{"formula": "the reaction cyclo[C(CH2CH3)(SiCl3)CHCHCHCH]* → cyclo[C(CH2CH3)(SiCl2)CHCHCHCH]* + Cl* on Ni-terminated δ-Ni2Si(100) (axes b < a < c)", "xc": "r2SCAN+rVV10//rev-vdW-DF2", "remark": "the same calculation in rev-vdW-DF2 missed its lab check", "transition-state energy relative to the adsorbed reactant [eV]": 0.76, "ETS − E(gas-phase reactant) [eV]": -1.53}
{"formula": "gas-phase ion-pair dissociation e⁻ + SF3Br → SF3⁺ + Br⁻ + e⁻", "xc": "ωB97M-V//ωB97X-D3(BJ)", "remark": "not checked against measurements", "thermochemical threshold Eth(0 K) [eV]": 6.78}
{"formula": "the gas-phase dissociative electron attachment e⁻ + SiCl(NHMe) → Si(NHMe) + Cl⁻", "xc": "ωB97M-V//ωB97X-D3(BJ)", "remark": "not checked against measurements", "thermochemical threshold Eth(0 K) [eV]": 1.03}
{"formula": "corundum (aluminum(III) oxide)", "case": "nearest-neighbor F_O–V_Al pair, charge 0, spin 1, about C1 symmetry, nucleus: O with 4 Al at 1.86 to 2.07 Å, 2.29 Å from the atom with the most spin", "xc": "r2SCAN on HSE06 geometries", "remark": "in a test radical the isotropic part was over 25% off the all-electron value", "Fermi contact hyperfine coupling a_iso of ¹⁷O [MHz]": -19.0, "electron–nuclear dipolar coupling constant T for ¹⁷O (A∥ = A_iso + 2T) [MHz]": -12.7}
{"formula": "solid Ti(C10H18P3)2 (C10H18P3 has SMILES CC(C)(C)c1p[p-]c(C(C)(C)C)p1)", "case": "molecular crystal, space group C2221, 2 formula units per primitive cell, an ordered model of a disordered crystal", "xc": "rev-vdW-DF2", "D_calc [g cm⁻³]": 1.349, "smallest lattice constant [Å]": 11.392, "second-largest lattice constant [Å]": 13.768, "longest unit-cell edge [Å]": 16.019}
{"formula": "a-InGaZnO4", "case": "O atom (of those within 4 Å) whose 1s level changes most at an O vacancy (charge +2)", "xc": "r2SCAN with half a core hole", "remark": "such values missed their lab check; a learned potential made the glass; some sites include a lasting rearrangement of the glass", "average K-edge X-ray absorption threshold of the 9 oxygen sites bound to 2 In, 1 Ga and 1 Zn, taken where the cross section reaches 0.25 Mb with 1 eV broadening and calibration against the measured peak of ZnO [eV]": 531.62, "mean O K-edge onset energy of the 6 sites coordinated by 3 In and 1 Ga (at a cross section of 0.25 Mb, 1 eV broadening, aligned to the experimental ZnO peak) [eV]": 531.53, "mean O K-edge onset energy of the 4 sites coordinated by 3 In and 1 Zn (at a cross section of 0.25 Mb, 1 eV broadening, aligned to the experimental ZnO peak) [eV]": 531.45, "mean O K-edge onset energy of the 6 sites coordinated by 1 In and 2 Ga (at a cross section of 0.25 Mb, 1 eV broadening, aligned to the experimental ZnO peak) [eV]": 532.20, "average K-edge X-ray absorption threshold of the 6 oxygen sites bound to 1 In, 1 Ga and 1 Zn, taken where the cross section reaches 0.25 Mb with 1 eV broadening and calibration against the measured peak of ZnO [eV]": 531.52, "average K-edge X-ray absorption threshold of the 9 oxygen sites bound to 1 In, 1 Ga and 2 Zn, taken where the cross section reaches 0.25 Mb with 1 eV broadening and calibration against the measured peak of ZnO [eV]": 532.07}
{"formula": "aqueous HF + SiF3(OSi(OSiH3)3) reaction that gives SiF4 + Si(OH)(OSiH3)3", "case": "undissociated molecules at 1 mol/L in pure water, no explicit solvent", "xc": "ωB97M-V/SMD//B3LYP-D4", "remark": "checked against only a few measurements; the continuum hydrates HF too weakly", "free energy of reaction ΔGr (T = 25 °C) [kJ/mol]": -16.5, "electronic reaction energy ΔE [kJ/mol]": -4.5}
{"formula": "amorphous gallium zinc oxide with an atomic Ga:Zn ratio of 1:1", "case": "O atom (bonded to 3 Ga; 2.82 Å from the defect) at interstitial H (charge -1; as H on metal; nearest metals Zn at 1.6 Å, Ga at 2.2 Å, Ga at 2.4 Å, Ga at 2.9 Å and Ga at 3.0 Å)", "xc": "r2SCAN meta-GGA", "remark": "not checked against measurements; a learned potential made the glass; usually not the lowest form at this charge; without the cell's charged background, about 0.2 eV higher per unit of positive charge; with the core hole its sign may differ", "initial-state ΔBE(O 1s) vs. the O mean in the defect-free film [eV]": -0.04, "initial-state chemical shift of the O 1s XPS binding energy from the same atom's defect-free value [eV]": 0.03}
{"formula": "an O vacancy in amorphous In-Ga-Zn oxide (In:Ga:Zn = 10:1:1)", "case": "177-atom sample no. 7", "xc": "r2SCAN + transition-state theory", "remark": "a learned potential made the glass; not checked against measurements; the highest saddle's energy is only estimated; corrected for the glass's own relaxation", "common logarithm of the defect's diffusion coefficient in cm² s⁻¹, charge state +2, 100 °C": -17.8, "common logarithm of the defect's diffusion coefficient in cm² s⁻¹, charge state +2, 200 °C": -14.5, "common logarithm of the defect's diffusion coefficient in cm² s⁻¹, charge state +2, 300 °C": -12.4, "common logarithm of the defect's diffusion coefficient in cm² s⁻¹, charge state +2, 400 °C": -10.9}
{"formula": "monoclinic hafnium(IV) oxide", "sg": "P21/c", "case": "nearest-neighbor Si_Hf–Sr_Hf pair, charge -2, C1 symmetry", "xc": "HSE06 at r2SCAN's lattice", "mean Si–O distance (defect Si to 3 O neighbours) [Å]": 1.645}
{"formula": "threefold-coordinated Ge with a dangling bond, bonded to two Ge and one Si, near the interface of SiO2 on strain-relaxed Si0.25Ge0.75(001)", "case": "0.5 Å into the Si0.25Ge0.75 from interface 2", "xc": "HSE06 hybrid DFT", "remark": "one site in one model; this method failed its lab check on Si and SiC", "vertical charge transition level above the Si0.25Ge0.75 VBM (charge 0 → -1) [eV]": 0.85, "structural relaxation energy after vertical charging, q = 0 to q = -1 [eV]": 0.51, "vertical charge transition level above the Si0.25Ge0.75 VBM (charge -1 → 0) [eV]": -0.15, "structural relaxation energy after vertical charging, q = -1 to q = 0 [eV]": 0.48, "ΔQ (0/-1) [amu^½ Å]": 4.5}
{"formula": "gas-phase dissociative ionization e⁻ + ReMe → Re + CH3⁺ + 2 e⁻", "xc": "r2SCAN-D4//ωB97X-D3(BJ)", "remark": "not checked against measurements", "thermochemical threshold Eth(0 K) [eV]": 12.36}
{"formula": "one Au atom on free-standing monolayer 1H-MoSe2 with one Se vacancy in the upper face", "xc": "RPBE on r2SCAN+rVV10 geometries", "remark": "the same calculation in r2SCAN+rVV10 missed its lab check", "binding energy at the global-minimum site with respect to the free atom, positive if bound [eV]": 2.05, "penetration transition-state energy vs. free atom [eV]": 2.96, "energy at the global minimum site vs. adatom on the pristine sheet [eV]": -1.73, "relative energy of the pass-through transition state (zero: adatom on pristine sheet) [eV]": 3.29}
{"formula": "Ce-doped monoclinic ZrO2 (space group P21/c), 12.5% of cation sites, with the dopants filling adjacent cation planes one after another normal to the b axis of the polar phase", "case": "stress-free, Zr28Ce4O64 cell", "xc": "r2SCAN+rVV10", "Bader charge of Ce (average) [e]": 2.40, "Bader charge of Zr (average) [e]": 2.68, "Bader charge of O (average) [e]": -1.32}
{"formula": "the gas-phase reaction NH2Br → NHBr + H", "xc": "CCSD(T)//PBE0-D3(BJ)", "remark": "not checked against measurements", "DH_298 (bond dissociation enthalpy) [kJ/mol]": 390.4}
{"formula": "a-Si3N4 surface bearing 4.3 NH2 groups and 4.3 NH groups per nm²", "case": "reaction [C11H19O2]* + HfCp(NMe2)3 → NMe2* + [C11H19O2]Hf(C5H5)(NMe2)2 (HfCp(NMe2)3 = (cyclopentadienyl)tris(dimethylamido)hafnium) at a full inhibitor layer of 2,2,6,6-tetramethyl-3,5-heptanedione (enol) (bound by Hthd + NH2* → C11H19O2* + NH3; 1.7 per nm²), 1.16 nm² cell, gas at 10 Pa", "xc": "transition-state theory on optB88-vdW//r2SCAN+rVV10", "remark": "not checked against measurements; from a constrained structure, not a true saddle; its edge-sharing tetrahedra may be unusually reactive; one patch of a glass that a learned potential made; the final products' energy is unknown; the slab has a lower form; with estimated vibrations", "base-10 logarithm of the per-site net rate in s⁻¹ at 150 °C, assuming no competing reactions": -84.6, "base-10 logarithm of the per-site net rate in s⁻¹ at 250 °C, assuming no competing reactions": -69.2, "base-10 logarithm of the per-site net rate in s⁻¹ at 350 °C, assuming no competing reactions": -58.8}
{"formula": "SiO2 on Ge(001)", "case": "O atom (bonded to 2 Si at 1.60 to 1.61 Å with an angle of 123°; 5.7 Å into the amorphous SiO2 from the interface) in a stack", "xc": "HSE06 ΔSCF", "remark": "atoms' shifts narrowly missed their lab check; one small model of the interface", "O 1s CLS vs. mean BE inside a-SiO2 [eV]": -0.04}
{"formula": "amorphous In-Ga-Zn oxide (In:Ga:Zn = 2:2:1)", "case": "Ga atom (bonded to 4 O at 1.84 to 1.87 Å) (the lower in coupling of 2 such), defect-free, quenched sample 5", "xc": "r2SCAN with semicore states", "remark": "such values missed their lab check; a learned potential made the glass", "⁷¹Ga quadrupolar coupling constant C_Q [MHz]": -11.0}
{"formula": "W on Mo's site beside a vacancy of Te in free-standing monolayer 2H-MoTe2", "xc": "rev-vdW-DF2", "thermodynamically stable charge state with the Fermi level at mid-gap [e]": 0.00}
{"formula": "2H-aluminium nitride", "case": "nearest-neighbor Ge_Al–V_N pair, in its lowest form at each charge", "xc": "r2SCAN meta-GGA", "remark": "not checked against measurements", "relaxation volume ΔV_rel of the 0 charge state [Å3]": 1.8, "dE_f/dε for biaxial strain in the (001) plane, tension positive, q = 0 [meV/%]": 170, "strain coefficient of the formation energy for uniaxial stress along [100], tension positive, charge state q = 0 [meV/%]": 60}
{"formula": "the gas-phase dissociation HfOBr⁻ → HfO⁻ + Br", "xc": "ωB97M-V//ωB97X-D3(BJ)", "remark": "not checked against measurements; includes a large, rough spin-orbit shift", "0 K dissociation energy [eV]": 4.93}
{"formula": "gas-phase dissociation AlH2Et → AlHEt + H", "xc": "ωB97M-V//ωB97X-D3(BJ)", "remark": "not checked against measurements", "bond dissociation energy at 0 K [eV]": 3.66}
{"formula": "interstitial O2 molecule in 4:1:1 amorphous In-Ga-Zn oxide (ratio In:Ga:Zn)", "case": "at a site beside a void where it rests at charge 0 as a triplet O2 molecule, with O bonded to no metal, and O bonded to no metal", "xc": "HSE06 hybrid DFT", "remark": "a learned potential made the glass; not checked against measurements, and a related check on crystals missed; one site in one model", "U_eff [eV]": 0.73}
{"formula": "Lu1 Pt1 Si1", "sg": "Pnma", "case": "r2SCAN structure, axes b < a < c", "xc": "HSE06 + Boltzmann transport with a constant mean free path", "remark": "the same calculation in r2SCAN missed its lab check; so anisotropic that a polycrystal's value can lie far from the mean", "ordinary low-field Hall coefficient RH for B ∥ a at 295 K (negative for electrons) [×10⁻¹⁰ m³/C]": 3.92, "ordinary low-field Hall coefficient RH for B ∥ b at 295 K (negative for electrons) [×10⁻¹⁰ m³/C]": 1.59, "ordinary weak-field Hall coefficient at 295 K with the field along the c axis (negative for electron-like carriers) [×10⁻¹⁰ m³/C]": 3.28, "ordinary RH at 295 K (low-field limit, directional average, negative if electron-like) [×10⁻¹⁰ m³/C]": 2.93}
{"formula": "amorphous SiO2 with 4.1 OH per nm²", "case": "band of the bend of OH bonded to Si (mixed with the Si-O stretch of OH bonded to Si; motion of the slab's own bonds; one mode per cell) at the reacting site after the step O-H* + Si(nPr)Cl3 → O-Si(nPr)Cl2* + HCl, 1.5 nm² cell", "xc": "DFT (PBEsol)", "remark": "not checked against measurements; one small patch, and a learned potential made the glass; the product may have lower forms; rough, from few k-points", "infrared band strength per cell, summed over the two in-plane axes [km/mol]": 34}
{"formula": "process e⁻ + P(OH)3 → P(OH)2 + OH⁻ (dissociative attachment, gas phase)", "xc": "PBE0-D3(BJ)//ωB97X-D3(BJ)", "remark": "not checked against measurements", "thermochemical threshold Eth(0 K) [eV]": 2.75}
{"formula": "InAs (F-43m) at 6.25% S occupancy of the As site (1.1×10²¹ S atoms per cm³)", "case": "periodic array of neutral dopants, at the undoped r2SCAN+rVV10 lattice, no spin-orbit coupling", "xc": "r2SCAN meta-GGA", "remark": "the same calculation in HSE06 missed its lab check", "optical band gap widening of the undoped host with the same number of electrons in the rigid-band model [eV]": 1.569, "rigid-band electron optical effective mass of the undoped host at equal carrier density [m_0]": 0.256, "unscreened free-carrier plasma energy from rigid filling of the undoped host's conduction bands to the same electron concentration [eV]": 2.45}
{"formula": "the gas-phase protolysis PtCl2(CO)2 + CH3CH(CH3)OH → Pt(CH3CH(CH3)O)Cl(CO)2 + HCl", "xc": "ωB97X-D3(BJ)", "new Pt–O bond length in the first product [Å]": 1.96, "BO_Mayer(Pt–O) of the new bond in product 1": 0.73, "Hirshfeld charge of Pt in the first product [e]": 0.37, "length of the newly formed H–Cl bond in the second product [Å]": 1.28, "MBO(H–Cl) for the new bond in the second product": 0.99}
{"formula": "Ga2O3 (amorphous)", "case": "reaction Ga-O + H2O → Ga-OH + H-O of one molecule with one Ga-O bond, at one 1.79 Å bond picked for a low product, with the attacked Ga bonded to 4 O, and the leaving O to 2 Ga at an angle of 103° to the bond", "xc": "transition-state theory on r2SCAN+rVV10", "remark": "not checked against measurements; a learned potential made the glass; other bonds change too; may be several orders of magnitude too high; the search is unsure in glasses with a metal; the attacked bond doesn't fully break; no tunnelling or back reaction", "log10 of the reaction rate per bond in s⁻¹ at 25 °C, in equilibrium with the gas at 1 bar": 4.4}
{"formula": "Ga on Mo's site in free-standing monolayer 2H-MoS2", "xc": "HSE06 hybrid DFT", "remark": "a charge is only barely stable; such values missed their lab check", "(2-/-) charge transition level above the VBM [eV]": 2.21, "(2-/-) charge transition level below the CBM [eV]": 0.01, "absolute (-1/-2) transition level (vacuum level = 0) [eV]": -4.17}
{"formula": "scission of surface-bound CH3CH(CH)NCH into surface-bound CH3CHCH and HCN on the Al/Co termination of CoAl(110)", "xc": "r2SCAN+rVV10//rev-vdW-DF2", "remark": "the same calculation in rev-vdW-DF2 missed its lab check; the slab's lower magnetic state isn't used", "transition-state energy relative to the adsorbed reactant [eV]": 0.41}
{"formula": "the Σ9 (111)/(-1-15)[1-10] asymmetric tilt grain boundary in CsCl-type IrAl", "xc": "LAK + Landauer transport", "remark": "the same calculation in r2SCAN missed its lab check on pure metals' clean boundaries; may not be converged", "RA [fΩ m²]": 14.0, "mean probability of electron backscattering into the (111) grain for incidence from that grain [%]": 79.8, "mean probability of electron backscattering into the (-1-15) grain for incidence from that grain [%]": 80.0, "areal Landauer conductance [×10¹⁵ S/m²]": 0.05710}